Simulation summary

## CoRh$_{2}$W, slab cut parallel to the (100) plane, about 8 Å thick ({0001} on the underlying hexagonal axes), with Ir for the outermost Co
HISS results
remark: doubtful
work function: 5.4 eV